| Crystal | Space group | System | Method | Volume [Å³ per atom] |
|---|---|---|---|---|
| Sn3TiSSe7 | Pm, #6 | biaxially strained by -1.6% in the (001) plane | rev-vdW-DF2 | 24.6 |